[PBEsol] Sr3SiCl2 (C2/m), S substituting for Cl, 1 in 10: substitution energy E_sub = -0.2 eV
[HSE06] cubic Rb₃CrF₆ (Fm-3m): net spin moment = 0.3 Bohr magnetons per atom
[PBEsol] orthorhombic La₅Rh₂Au (Fmmm), Ru_Rh defect, substituted fraction x = 1/8: lattice constant a = 11.04 Å, unit-cell parameter b = 11.04 Å, lattice parameter c = 13.84 Å, average of the 9 shortest interatomic distances from the doping site = 2.976 Å, lattice volume change on a per-atom basis = -0.128 %
[r2SCAN] tetragonal Li₅PS (P4/mmm), As_P defect, substituted fraction x = 1/8: lattice constant a = 4.074 Å, lattice parameter c = 5.996 Å, average of the 12 shortest interatomic distances from the doping site = 2.722 Å, lattice volume change on a per-atom basis = 0.610 %
[PET-OMat-S (machine-learned potential)] monoclinic InGa₆PN₃Sb₃ (Cm): Debye characteristic temperature from elastic data = 277.5 K
[OFR2] hexagonal Mg₃Y₃AgZn₂ (P-62m), (10-10) surface plane, 6.5 Å thick: D(E) averaged from about 0.2 eV below to about 0.2 eV above EF = 1.134 states/eV per atom
[LDA] IrNi2AgO6 (R3), Se substituting for O (4-fold site), 1 in 24 (remark: doubtful: it includes the strain energy of another functional's geometry): substitution energy E_sub = 2.9 eV
[HSE06] monoclinic Ti₅Nb₂ (C2/c), (001) surface plane, 13.4 Å thick: work function φ = 3.4 eV
[HSE06] AgAlSe2 (P3m1), (11-20) surface, 5.6 Å film (remark: doubtful: the cells may differ in a second way, such as a distortion that only some of them made, so their differences needn't come from the stated change): calculated band gap = 2.5 eV; vs lab value: bulk AgAlSe2 (chalcopyrite, I-42d): band gap 2.55 eV
[HSE06] monoclinic cesium ozonide (P2₁/c), (001) surface plane, 7.7 Å thick (remark: doubtful: this k-mesh is coarse for a metal): E_vac − E_VBM = 4.6 eV
[PBEsol] tetragonal LaIr₂GaGe (P4/nmm), (100) surface plane, 6.3 Å thick: work function φ = 4.0 eV
[PBEsol] rhombohedral MgLa₃Zn₄ (R-3m): D(E) averaged from about 0.2 eV below to about 0.2 eV above EF = 0.788 states/eV per atom, GH = 22.97 GPa, aggregate Young's modulus Y (VRH) = 60.00 GPa, C11 = 90.17 GPa, C12 = 38.37 GPa, C13 = 32.40 GPa
[PBEsol+D3(BJ)] Li4CaSb2 (R-3m), (11-20) surface, 9.3 Å film: E_vac − E_VBM = 4.0 eV
[BLYP] orthorhombic Zr₃ZnP (Cmcm): D(E) averaged from about 0.4 eV below to about 0.4 eV above EF = 0.742 states/eV per atom
[PBEsol] monoclinic PtNiCu₂Al₆ (Cm), (010) surface plane, 8.3 Å thick: D(E) averaged from about 0.2 eV below to about 0.2 eV above EF = 0.342 states/eV per atom
[HSE06] rhombohedral CdInPS (R3m), Cu_Cd defect, substituted fraction x = 1/7: calculated width of the largest electronic gap close to EF = 1.530 eV, calculated occupied-unoccupied gap = 0.000 eV
[r2SCAN] NbAu4 (I4/mmm), (101) surface, 8.6 Å film: mean nearest-neighbour (NN) spacing = 2.791 Å, film thickness measured between the outermost atomic centers = 8.254 Å, separation of the closest pair of atoms = 2.755 Å
[r²SCAN+D3(BJ)-ATM+SOC] orthorhombic Ta₅B₂Si (Fmmm), In_Si defect, substituted fraction x = 1/4: D(E) averaged from about 0.4 eV below to about 0.4 eV above EF = 0.351 states/eV per atom
[PBEsol] tetragonal Zr₅RuFe₄ (P4/mmm): net spin moment = 0.0 Bohr magnetons per atom
[r2SCAN] hexagonal Au₃Ag₂Bi₃ (P6₃/mcm): lattice constant a = 8.503 Å, lattice parameter c = 5.797 Å
[EAM (force field)] tetragonal Ta₃Ni₄ (I4/mmm), (100) surface plane, 4.7 Å thick: surface energy = 2.2 J/m^2
[optPBE-vdW] Hf4Te3SH4Br4 (R3m): mh* (harmonic average over directions) = 0.720 m_0, ΔH_mix relative to HfSHBr (R3m) and HfTeHBr (R3m) = 1.967 meV atom⁻¹
[HISS] Pd₃AuSn, (001)-cut slab, thickness ≈ 9 Å, indices referred to the ordered cell, Sb substituted for the outermost Sn: calculated band gap = 0.0 eV
[LDA] rhombohedral TaSe₂H (R3m): atomic volume = 16 Å3/atom